crystal & symmetry & system & theory & result \\
\hline
CuRu2OI6 & P2/c & - & r2SCAN+rVV10 & density 5.93 g/cm³; energy above competing phases 63 meV/atom; cohesive energy 3.17 eV/atom; states at Fermi level 0.49 per eV per atom \\
LaHfNbO5 & P2/c & - & r²SCAN & density 7.40 g/cm³; energy above competing phases 136 meV/atom; cohesive energy 7.22 eV/atom; states at Fermi level 0.13 per eV per atom \\
Ac2Zn3P4 & Pmn21 & no spin & r2SCAN+rVV10 & density 6.55 g/cm³; cohesive energy 3.96 eV/atom \\
ZnRu2O5 & Pmn2_1 & - & r²SCAN & density 6.69 g/cm³; energy above competing phases 32 meV/atom; cohesive energy 4.81 eV/atom; states at Fermi level 0.28 per eV per atom \\
CaSn2 & P6_3mc & - & r2SCAN+rVV10 & density 5.05 g/cm³; energy above competing phases 18 meV/atom; cohesive energy 3.57 eV/atom; states at Fermi level 0.08 per eV per atom \\
Mg2Cr5C3 & I4/mmm & - & r²SCAN & density 4.95 g/cm³; energy above competing phases 176 meV/atom; cohesive energy 4.20 eV/atom; states at Fermi level 0.43 per eV per atom \\
In2AsN & P2_1 & - & r2SCAN+rVV10 & density 6.09 g/cm³; energy above competing phases 67 meV/atom; cohesive energy 3.48 eV/atom; states at Fermi level 0.00 per eV per atom \\
CrAgAl2 & P-3m1 & - & r²SCAN & density 5.30 g/cm³; cohesive energy 3.40 eV/atom; states at Fermi level 0.293 per eV per atom \\
Ta4Si & C2/m & - & r²SCAN & density 14.54 g/cm³; energy above competing phases 83 meV/atom; cohesive energy 7.60 eV/atom; states at Fermi level 0.63 per eV per atom \\
ZnCoFe4O8 & F-43m & - & r2SCAN+U & density 5.23 g/cm³; energy above competing phases 6 meV/atom \\
CoAlB & Pmmm & - & r²SCAN & density 5.58 g/cm³; energy above competing phases 92 meV/atom; cohesive energy 5.10 eV/atom; states at Fermi level 0.25 per eV per atom \\
Pd2HfTaSe6 & C2/m & - & r2SCAN+rVV10 & density 7.63 g/cm³; energy above competing phases 54 meV/atom; cohesive energy 4.89 eV/atom; states at Fermi level 0.13 per eV per atom \\